First-principles data

Compound & Symmetry & System & Functional & Density of states within about 0.2 eV of the Fermi energy [states/eV per atom] \\
\hline
Al5Ni4Nb(101) surface & P4/mmm & 8.4 Å film & r2SCAN meta-GGA & 0.556 \\
MgAu2ZnAl & P3m1 & (11-20) surface, 4.4 Å film & r2SCAN meta-GGA & 0.420 \\